## AlN (aluminum nitride), Ca-for-Al substitution paired with a Mg-for-Al substitution, q = +1, S = 3/2, approximate Cs symmetry
HSE06 hybrid DFT results
remark: a state with opposed spins is lower; the ground state is unsure
net spin magnetization summed over all Al sites: -0.01 electrons
net spin magnetization summed over all Ca sites: 0.14 electrons
net spin magnetization summed over all Mg sites: 0.01 electrons
net spin magnetization summed over all N sites: 2.86 electrons

## alpha-alumina (space group R-3c, #167), Hf-for-Al substitution paired with a vacancy on the Al sublattice, charge state -3, total spin 1/2, approximate point group C1
PBEsol on HSE06 geometries results
net spin magnetization summed over all Al sites: 0.07 electrons
net spin magnetization summed over all Hf sites: 0.59 electrons
net spin magnetization summed over all O sites: 0.34 electrons